Computed values

GGA-PBEsol gives SnPbLa₂O₆ (R3̄, rhombohedral) a directionally averaged long-wavelength refractive index of 2.281 and a birefringence (n_e − n_o) of -0.197. GGA-PBEsol gives SnSi₄C₅ (I4̄, tetragonal) a directionally averaged long-wavelength refractive index of 2.793 and a birefringence (n_e − n_o) of 0.014.